Simulation summary

SnRuSrBaO6 (space group I-4) was studied in r2SCAN (remark: doubtful: it includes the strain energy of another functional's geometry), where its mixing energy relative to Sr$_2$RuSnO$_6$ and Ba$_2$RuSnO$_6$ in the I4/m structure equals 9.838 meV/atom.